Calculated properties

We ran DSH on a neutral V(Cu) center in CuAuF5 (C2/c, no. 15) (supercell size: 28 atoms) and found that its calculated ε(lowest unoccupied) − ε(highest occupied) is 2.619 eV, its total spin magnetic moment of the cell is 1 μB and its maximum local spin moment is 0.916 μB.
When a neutral V(Ru) center (site 3 of 4) in Ru4IrNiAl6 (P4mm, no. 99) (48-atom supercell, elemental reference states) is calculated with LDA (remark: doubtful: it includes the strain energy of another functional's geometry), the formation energy is 1.63 eV.
When a Zn(Cu) center in Zr2CuS4 (I4_1/amd, no. 141) (substituted fraction x = 1/4) is calculated with r2SCAN, the ΔE_sub is -0.15 eV.
We ran rMS-RPBEl on a (10-11)-oriented FeRh4Si2 surface (R-3m, no. 166) (6.9 Å thick) and found that its workfunction is 4.28 eV.
We ran optB86b-vdW on a Cl(O) center (3-fold site) in La2PbSnO6 (R3, no. 146) (substituted fraction x = 1/24) (remark: doubtful: it includes the strain energy of another functional's geometry) and found that its ΔE_sub is 2.86 eV.
We ran HSE06 on a Ta(Cu) center in theta-Al2Cu (with 25% tantalum) and found that its density of states within about 0.4 eV of the Fermi energy is 0.316 states/eV per atom.
We ran r2SCAN on a neutral La-on-Al antisite in La2AlSi2 (P4/mbm) (30-atom cell, from the pure elements) and found that its formation energy is 0.62 eV.
When La2CuNiRu2Ge4 (C222) is calculated with HSE06, the calculated energy band gap is 0.00 eV.
When Au2Ag3 (Immm, no. 71) is calculated with MACE-MPA-0 (machine-learned potential), the Voigt–Reuss–Hill shear modulus is 26.50 GPa, the E_Hill is 72.93 GPa, the Voigt-Reuss-Hill Poisson ratio ν_VRH is 0.376, the polycrystalline P-wave velocity is 3.174 km/s, the polycrystalline transverse sound velocity is 1.414 km/s and the Debye temperature from elastic constants is 181.3 K.
When Ta10AlZn (C2/m, no. 12) is calculated with PET-OMat-S (machine-learned potential), the bulk elastic modulus is 175 GPa.
We ran rVV10 on Zn5HgS6 (P1, no. 1) and found that its ρ is 5.117 g/cc, its ⟨d_NN⟩ is 2.378 Å, its length of lattice vector a is 3.903 Å, its length of lattice vector b is 6.674 Å, its lattice constant c is 9.698 Å and its average distance from Hg to its 2 nearest neighbors is 2.463 Å.
We ran HISS on a (11-20)-oriented LaZnPS surface (R-3m, no. 166) (10.8 Å thick) and found that its E_vac − E_VBM is 4.82 eV.
When a neutral N(i) center in CaCr2B6 (Immm, no. 71) (27-atom supercell, elemental reference states) is calculated with LDA (remark: doubtful: it includes the strain energy of another functional's geometry), the formation energy is 1.58 eV.
When Ni2SiO4 spinel is calculated with r2SCAN, the net magnetization is 0.57 μ_B/atom.
We ran PBEsol on VWAsP (Pmn21) (remark: without LO-TO splitting) and found that its ω_max(Γ) is 448 1/cm.
When a (100)-oriented KGeNO surface (Pca2_1, no. 29) (11.5 Å thick) is calculated with r2SCAN, the surface formation energy is 0.93 J m-2.
When Mo2Pd3 (I4/mmm, no. 139) is calculated with r²SCAN-L (remark: doubtful: it includes the strain energy of another functional's geometry), the heat of formation is -0.01 eV/atom.
We ran TPSS on Sc10C2NCl15 (P1, no. 1) and found that its density of states within about 0.4 eV of the Fermi energy is 0.366 states/eV per atom.
We ran rVV10 on a sheet of Hf2SSe3 (P21/m) (2 layers) and found that its cleaving energy is 0.40 J m-2.
When PbVAsO6 (P312, no. 149) is calculated with r²SCAN+rVV10, the hole eff. mass (directional harmonic avg.) is 0.595 m_0.
We ran r2SCAN on a (001)-oriented Zr2Ni7 surface (C2/m, no. 12) (6.0 Å thick) and found that its density of states within about 0.2 eV of the Fermi energy is 1.419 states/eV per atom.
When a (010)-oriented LaO2 surface (Amm2, no. 38) (3.7 Å thick) is calculated with HSE06, the surface formation energy is 0.71 J m-2.
We ran PBEsol on Na3AuCo4O8 (Imm2) and found that its highest zone-center phonon frequency of the computed cell is 643.7 1/cm.
When ThCuPO (P4/nmm, no. 129) is calculated with HSE06 (remark: doubtful: it includes the strain energy of another functional's geometry), the heat of formation is -2.13 eV/atom.
We ran r2SCAN on the (010) surface of VNiSi (Pnma) (5.3 Å film) (remark: doubtful) and found that its net magnetization is 0.47 μ_B/atom.
When S substituting for Te in V3Te2 (I4/mmm) (1 in 10) is calculated with HSE06+D3(BJ) (remark: doubtful: it includes the strain energy of another functional's geometry), the ΔE_sub is -1.18 eV.
When a Zn(Cu) center (6-fold site) in LaCu7O12 (Im-3, no. 204) (substituted fraction x = 1/14) is calculated with r²SCAN+rVV10+SOC (remark: doubtful: it includes the strain energy of another functional's geometry), the ΔE_sub is -1.28 eV.
When a (010)-oriented CdZnO2 surface (Pna2_1, no. 33) (3.4 Å thick) is calculated with r2SCAN, the E_vac − E_CBM is 4.16 eV.
We ran vdW-DF-cx on Hf4InN (P2/m) (remark: doubtful: it includes the strain energy of another functional's geometry) and found that its heat of formation is -0.75 eV/atom.
We ran HSE06 on a (101)-oriented KGaPo2 surface (I4/mcm, no. 140) (11.0 Å thick) and found that its surface formation energy is 0.23 J m-2.
When a (111)-oriented L12 ZrPt3 surface (Pm-3m, no. 221) (9.2 Å thick) is calculated with HSE06 (remark: doubtful), the density of states within about 0.2 eV of the Fermi energy is 0.392 states/eV per atom.
We ran vdW-DF-cx on a neutral Cd(Zn) center (site 1 of 2) in CdZn5O6 (P31m, no. 157) (36-atom supercell, elemental reference states) (remark: doubtful: it includes the strain energy of another functional's geometry) and found that its formation energy is 1.34 eV.